a-InGaZnO (In:Ga:Zn = 1:3:2), O atom (bonded to 2 Ga and 1 Zn; 3.78 Å from the defect) at interstitial H (charge -1; as H on metal; nearest metals Ga at 1.6 Å, Zn at 2.3 Å, Zn at 2.4 Å, Ga at 2.7 Å and Zn at 3.1 Å); DFT (r2SCAN) (remark: such values missed their lab check; a learned potential made the glass; usually not the lowest form at this charge); ¹⁷O NMR quadrupolar coupling parameter C_Q: 5.32 MHz; EFG asymmetry parameter η: 0.30